Simulation summary

| Crystal | Symmetry | Theory | Result |
|---|---|---|---|
| CdBe4S5 | I-4 | PBE | theoretical least direct gap 3.76 eV |
| PaF5 | P4/n, No. 85 | HSE06 | theoretical least direct gap 5.84 eV |
| xenotime-type ScAsO4 | - | HSE06 | theoretical least direct gap 6.09 eV; density 4.42 g/cm³; energy above competing phases -114 meV/atom |
| K4AgI2Cl | R-3m, No. 166 | r2SCAN+rVV10 | theoretical least direct gap 1.97 eV |
| K2ZnBr4 | P2_1, No. 4 | HSE06 | theoretical least direct gap 5.04 eV |
| RbTlTe2 | I-4 | HSE06 | theoretical least direct gap 0.80 eV |
| Mg3Al4Si3N10 | P1 | HSE06 | theoretical least direct gap 5.71 eV |
| Co(OH)2 | P2_12_12_1, No. 19 | r2SCAN+rVV10 | theoretical least direct gap 1.90 eV |
| Li2NbSe2Br | P6_3/mmc, No. 194 | HSE06+D3 | theoretical least direct gap 1.77 eV; density 5.58 g/cm³; energy above competing phases 62 meV/atom |
| ScGaTa2O8 | P-4m2 | HSE06 | theoretical least direct gap 4.33 eV; density 6.63 g/cm³; energy above competing phases 41 meV/atom |
| NaFeIr2O8 | P2/c, No. 13 | HSE06 | theoretical least direct gap 1.52 eV; density 7.05 g/cm³ |
| RbCdP | P4/nmm | HSEsol | theoretical least direct gap 1.22 eV; density 4.74 g/cm³; energy above competing phases -81 meV/atom |